Computed values

crystal & symmetry & functional & V/N [A^3/atom] \\
\hline
Sr-Rh-Zn compound SrRh2Zn & R-3m & GGA-PBEsol & 21.7 \\